First-principles data

When copper iron vanadium oxide (CuFeV4O12) (C2, monoclinic) is calculated with HSE, the calculated band gap is 1.11 eV.
We ran HSE on LaAgTeS (R-3m) and found that its calculated band gap is 2.42 eV.
We ran HSE on OsNF3 (Cmcm, orthorhombic) and found that its calculated band gap is 1.10 eV.
We ran HSE on C6H12O2 (P-1, triclinic) and found that its calculated band gap is 7.12 eV.
We ran r²SCAN on K4Ni(N3)6·2H2O (P-1) and found that its calculated band gap is 2.37 eV.
When TlLu(SeO4)2 (P-3m1) is calculated with HSE, the calculated band gap is 5.58 eV.
We ran HSE on sodium strontium uranium oxide (NaSr3UO6) (R-3c, rhombohedral) and found that its calculated band gap is 4.05 eV.
We ran r2SCAN+rVV10 on PrPoCl (P4/nmm, tetragonal) (remark: 4f levels left out) and found that its calculated band gap is 0.53 eV.
When europium rhenium sulfide (Eu2Re6S11) (R-3c, rhombohedral) is calculated with HSE, the calculated band gap is 2.03 eV.
We ran HSE on ZrNiSi (P21/m) and found that its calculated band gap is 0.00 eV.
When C22H15NOS (P-1) is calculated with HSE, the calculated band gap is 2.64 eV.
When D8m V5Si3 is calculated with r²SCAN, the calculated band gap is 0.00 eV. Experiment gives V5Si3 (I4/mcm) a band gap of 0 eV (metallic, no gap).
We ran r²SCAN on LaIn(AsO4)2 (I-4, tetragonal) and found that its calculated band gap is 2.66 eV.
When LaAl3Ge3 (R-3) is calculated with r²SCAN, the calculated band gap is 0.00 eV.
When strontium cadmium oxide (SrCd3O4) (Cmmm, orthorhombic) is calculated with HSE, the calculated band gap is 1.43 eV.
When Au3NbTe2Se2 (Cmm2, orthorhombic) is calculated with HSE, the calculated band gap is 1.53 eV.